Computed values

According to GGA-PBE, trigonal In2AlGaN4 (space group P3m1) has a harmonic mean of the directional hole effective masses of 0.284 m_0.

At the LDA level, rhombohedral LiBiO3 (space group R-3) shows a harmonic mean of the directional hole effective masses of 2.845 m_0.

According to RPBE+U, rutile SnO2 (at 4.5 GPa) has a harmonic mean of the directional hole effective masses of 1.485 m_0.

According to AM05, monoclinic Ba2LaNbO6 (space group C2/m) ((010) in-plane biaxial strain of -0.8%) (remark: doubtful) has a harmonic mean of the directional hole effective masses of 1.628 m_0.

At the GLLB-SC level, vacancy-ordered double perovskite Rb2PtBr6 (space group Fm-3m) (remark: doubtful) shows a harmonic mean of the directional hole effective masses of 1.525 m_0.

According to PBE+U, rhombohedral HfZnO3 (space group R32) (uniaxially strained by +2.25% along [0001]) has a harmonic mean of the directional hole effective masses of 1.984 m_0.

At the GGA-PBE level, tetragonal Li2TaNbO6 (space group P4/m) shows a harmonic mean of the directional hole effective masses of 1.753 m_0.

At the PBE+U level, tetragonal TiSiO4 (space group I-4) shows a harmonic mean of the directional hole effective masses of 2.485 m_0, an isotropic shear modulus μ (Hill approximation) of 12.31 GPa, an E_VRH of 24.69 GPa, a single-crystal elastic constant C11 of 33.55 GPa and a single-crystal elastic constant C12 of -19.21 GPa.

At the GGA-PBEsol level, rhombohedral ScY2AlO6 (space group R3) (cell parameters taken from ScIn2AlO6) shows a harmonic mean of the directional hole effective masses of 1.532 m_0.

According to rSCAN, a sheet of ZrSSe (+2% biaxial strain in its plane) has a harmonic mean of the directional hole effective masses of 0.244 m_0, a strain energy Es of 8.615 meV/atom and an avg. in-plane σ2D (tension > 0) of 1.671 N/m.

At the GGA-PBEsol level, trigonal GaAlBN3 (space group P3m1) (at 5 GPa) shows a harmonic mean of the directional hole effective masses of 0.579 m_0.

At the GGA-PBE level, triclinic BaPb2As2O8 (space group P1) ((010) in-plane biaxial strain of +1%) shows a harmonic mean of the directional hole effective masses of 1.756 m_0, a strain energy Es of 0.829 meV/atom and an average in-plane stress (tensile positive) of 0.788 GPa.

At the r²SCAN level, triclinic Ca4HfN4 (space group P-1) shows a harmonic mean of the directional hole effective masses of 2.077 m_0.

At the r²SCAN level, Mo2Se3Te (space group P3m1) (-1.5% biaxial strain in the (0001) plane) shows a harmonic mean of the directional hole effective masses of 1.315 m_0.

According to r²SCAN, trigonal SnSiO4 (space group P321) has a harmonic mean of the directional hole effective masses of 1.544 m_0.

At the r²SCAN level, tetragonal Mg2CdZnO4 (space group P4mm) shows a harmonic mean of the directional hole effective masses of 0.721 m_0.

According to vdW-DF-C09, Sn4Se5S3 (space group P3m1) has a harmonic mean of the directional hole effective masses of 0.703 m_0.

At the GGA-PBEsol level, monoclinic Y2GeSiO7 (space group Cm) ((001) in-plane biaxial strain of +1%) (remark: doubtful) shows a harmonic mean of the directional hole effective masses of 2.646 m_0.

According to r2SCAN+rVV10, tetragonal BaO (space group P4/nmm) (remark: doubtful) has a harmonic mean of the directional hole effective masses of 1.681 m_0.

At the GGA-PBEsol level, cubic Mg4TiSiO8 (space group F-43m) shows a harmonic mean of the directional hole effective masses of 2.185 m_0, an isotropic shear modulus μ (Hill approximation) of 92.73 GPa, an E_VRH of 234.8 GPa, a single-crystal elastic constant C11 of 276.2 GPa and a single-crystal elastic constant C12 of 112.9 GPa.

At the r²SCAN level, tetragonal ScGaP2O8 (space group P-4) (+2% biaxial strain parallel to (001), zero out-of-plane strain) (remark: doubtful) shows a harmonic mean of the directional hole effective masses of 4.795 m_0.

At the GGA-PBEsol level, monoclinic KCr3O8 (space group C2/m) (uniaxially strained by +2% along [001]) (remark: doubtful: the gap is so narrow that the bands may be inverted) shows a harmonic mean of the directional hole effective masses of 2.416 m_0.

According to GLLB-SC, triclinic Se5S (space group P1) (uniaxially strained by +1% along [001]) (remark: doubtful) has a harmonic mean of the directional hole effective masses of 0.505 m_0.

According to GGA-PBEsol, Zn6MoWN8 (space group Pm) (+1.5% biaxial strain in the (010) plane) has a harmonic mean of the directional hole effective masses of 1.427 m_0, a strain energy Es of 4.149 meV/atom and an average in-plane stress (tensile positive) of 3.791 GPa.

At the vdW-DF2 level, monoclinic ScInAlN3 (space group C2/m) (remark: doubtful) shows a harmonic mean of the directional hole effective masses of 0.575 m_0.

At the GGA-PBEsol level, In4GaAlN6 (space group Cm) (remark: doubtful: the gap is so narrow that the bands may be inverted) shows a harmonic mean of the directional hole effective masses of 0.101 m_0.

At the LDA level, MgZn6O7 (space group C2/m) (on the lattice of CdZn6O7) shows a harmonic mean of the directional hole effective masses of 0.853 m_0.

At the GGA-PBEsol level, Sr2HfTiO6 (space group I4/m) (-1.5% biaxial strain in the (001) plane, other dimensions held) (remark: doubtful) shows a harmonic mean of the directional hole effective masses of 1.910 m_0.

At the r²SCAN level, tetragonal LaTeCl (space group P4/nmm) (uniaxially strained by -3.6% along [110], zero transverse strain) shows a harmonic mean of the directional hole effective masses of 0.522 m_0, a strain energy Es of 14.96 meV/atom and an applied uniaxial stress (σ > 0 for tension) of -4.789 GPa.

According to optB88-vdW, tetragonal SrGeCl4 (space group P4/nmm) has a harmonic mean of the directional hole effective masses of 1.555 m_0.

According to LDA, monoclinic GeSi3O8 (space group C2/m) ((010) in-plane biaxial strain of +2.25%) has a harmonic mean of the directional hole effective masses of 1.299 m_0, a strain energy Es of 11.81 meV/atom and an average in-plane stress (tensile positive) of 10.32 GPa.

At the vdW-DF-cx level, a 2D sheet of WMoS2Te2 (isotropic in-plane strain of +3%) shows a harmonic mean of the directional hole effective masses of 2.719 m_0.